hybrid DFT (HSE06) run on AlGeS (R-3m) finished: formation energy = -0.65 eV/atom
hybrid DFT (HSE06) run on KAgSc2V4O14 (P2) finished: magnetization M = 0.00 μB per atom
the study of a defect (r²SCAN+rVV10, along one configuration coordinate) run on Zn3BeS4 (Pmn21), phosphorus at the sulfur position finished: room-temperature linewidth of the acceptor emission band = 0.36 eV, HR factor of the defect = 10.1
DFT (r2SCAN) run on Cu3Sb2Te3 (Pmmn), (310) face, slab: large finished: F adsorption energy (r2SCAN) = -0.51 eV
DFT (r2SCAN) run on Ca6Cu5AgBiP5 (P-62m) finished: shear modulus = 47 GPa, elastic modulus = 116 GPa
DFT (PBEsol) run on ZrTaIr2SnSb (P-4m2) finished: calculated band-gap energy = 0.59 eV
DFT (r2SCAN) run on scheelite-type PbWO4 (I41/a), (001) surface finished: surface energy γ = 0.35 J/m2
r²SCAN+rVV10 run on BaLa2PdPt2 (P21/m) finished: shear modulus = 21 GPa, elastic modulus = 58 GPa
r²SCAN+U+rVV10 run on Cu2Ti5O12 (P21/c) finished: volume per atom = 10.2 Å^3/atom
DFT (r2SCAN) run on Ti2RuO6 (Cmmm) finished: compression modulus = 229 GPa
r²SCAN+rVV10 run on BaNi2Ge2 (I4/mmm) finished: mass density = 6.67 g/cc, decomposition energy ΔE_d (compound minus competing phases) = 30 meV atom⁻¹, cohesive energy E_c = 4.53 eV/atom, electronic density of states at the Fermi level N(E_F) = 0.54 per eV per atom
PBEsol, with faces that a learned potential relaxed and DFT didn't run on Ba3BeO3(O2) (P21) finished: nanoparticle formation energy ΔE_f at a size of 5 nm, using slab models relaxed only with a machine-learned interatomic potential = -2.319 eV/atom
RPBE run on MgCuGa2 (Cmcm), (112) face, slab: large (remark: relaxed again to a volume 8% larger than its try's) finished: DFT (RPBE) adsorption energy for C* = 3.15 eV, E_ads of CO (RPBE) = -0.59 eV, relative adsorption energy E_ad(C) − E_ad(CO) at the RPBE level = 3.75 eV
r²SCAN+rVV10 run on KYNb2Cl12 (P4/mcc) finished: mass density = 2.97 g/cc, decomposition energy ΔE_d (compound minus competing phases) = 119 meV atom⁻¹, cohesive energy E_c = 4.03 eV/atom
DFT (r2SCAN) run on Li6InN3 (P-1) finished: decomposition energy ΔE_d (compound minus competing phases) = 29 meV atom⁻¹
DFT (r2SCAN) run on Cs11La13N2S23 (Pm), neutral lanthanum vacancy defect, La-rich limit finished: formation enthalpy = 3.83 eV
DFT (r2SCAN) run on CuAl3PN5 (P21), (10-3) face finished: surface energy γ = 1.97 J/m2
DFT (r2SCAN) run on ordered PdTe1.5Se0.5 (P63mc) finished: formation energy = -0.30 eV/atom
HSE06 with spin-orbit coupling where it matters, averaged at 300 K, over all directions run on TlGeCl3 (Pc), carriers: holes finished: ⟨m_h*⟩ (HSE06) = 0.87 mₑ
DFT (r2SCAN) run on TlMg6Zn7Te7Se7 (R3) finished: magnetization M = 0.00 μB per atom
r²SCAN+rVV10 run on ZnBeSi2N4 (Pc) finished: compression modulus = 224 GPa
DFT (r2SCAN) run on SnV16S24 (P-31m) finished: crystal elongation from the Wulff construction = 1, flatness of the equilibrium crystal shape = 4.26, Wulff area fraction of the main facet family = 70 %, ⟨γ⟩_Wulff = 0.45 J/m2, formation energy of a 5-nanometer particle = -1.062 eV/atom
DFT (r2SCAN) run on Ti2NbB4 (Imm2), isolated Cu impurity finished: solution enthalpy ΔH_sol of copper = 1.88 eV, heat of solution of copper at its solubility limit = 1.98 eV, change in supercell volume due to one Cu atom = 8.6 Å3, heat of solution at saturation minus that from the element = 0.10 eV
DFT (r2SCAN) run on HfSi2N4 (R-3m) finished: shear modulus = 84 GPa, elastic modulus = 197 GPa